DFT results

With r2SCAN, we obtain for Ti2SiCrC4 (P3m1) a formation enthalpy of -0.11 eV per atom. Calculations on Pt2Co4Ir (R3m) with MACE-MPA-0 (machine-learned potential) yield a formation enthalpy of 0.04 eV per atom. With MS2, we obtain for RhW2Ti3 (I4/mmm) (I4/mmm order with 67% unlike pairs) (remark: doubtful: it includes the strain energy of another functional's geometry) a formation enthalpy of -0.25 eV per atom. Calculations on ordered Mo0.5W0.5S3 (P4mm) with r2SCAN yield a formation enthalpy of -0.15 eV per atom. With r2SCAN, we obtain for KGeO (I4/mmm) a formation enthalpy of -0.98 eV per atom. Calculations on Ti2Co2Ag (P4/mbm) with r2SCAN+rVV10 yield a formation enthalpy of -0.15 eV per atom. With OFR2, we obtain for cementite-type trinickel carbide (remark: doubtful: it includes the strain energy of another functional's geometry) a formation enthalpy of 0.04 eV per atom. Experimentally, Ni3C (R-3c) has a formation enthalpy of 9 kcal/mol (298 K, approximate). Calculations on AgAu2Y3Cd2Mg (Amm2) (Amm2 order with 33% unlike pairs) with r2SCAN yield a formation enthalpy of -0.64 eV per atom.